Calculated properties

Q: What does LAK + Landauer transport give for the sigma 9 asymmetric [1-10] tilt boundary between the (11 11 -1) and (-1-11) faces of two fcc Al grains (remark: the same calculation in r2SCAN missed its lab check)?
A: The specific resistance is 0.444 fΩ m², the mean electron reflection probability (incident from the (11 11 -1) grain) is 36.9 %, the mean electron reflection probability (incident from the (-1-11) grain) is 38.3 % and the Landauer conductance per area is 0.8464 ×10¹⁵ S/m².

Task: estimate the PBE0-D3(BJ)/SMD//B3LYP-D4 result for the aqueous cleavage of the Sn-O bond of Sn(OH)3-OSn(OH)3 (a cluster model of SnO2) by oxalic acid (3 further explicit waters, etchant at 1 mol/L, a path on which the metal first binds the new group) (remark: this method missed its lab check; no saddle was found, so a constrained structure stands in for it; includes the metal's uptake of water; the metal may hold too few waters; forms with a further bridge, which can be much lower, were left out).
Answer: Gibbs energy of the fourth transition state relative to the separated reactants (Sn-O breaks, 25 °C) -84.5 kJ/mol

Task: estimate the DFT-PBEsol result for the band of the Si-H stretch of SiH bonded to two Cl and Ge (one mode per cell) at the reacting site after the step SiH2Cl2(g) → SiHCl2* + H* (at neighbouring atoms of two dimers in one row (bare Ge and bare Ge)) on clean Si(001)-2×1 (2.4 nm² cell) (remark: not checked against measurements; the product may have lower forms).
Answer: infrared intensity (per cell, field normal to the surface) 8.7 km/mol

Q: What does optB88-vdW//rev-vdW-DF2 give for SiI3/Mo(111) (remark: the same calculation in rev-vdW-DF2 missed its lab check; some starts fell apart, so it may be short-lived)?
A: The formation energy (against HI(g), SiH4(g) and H2(g)) is -5.64 eV.